Simulation summary

Q: What does DFT-PBE give for CuAl₃ (P-3m1)?
A: The K0 is 93 GPa.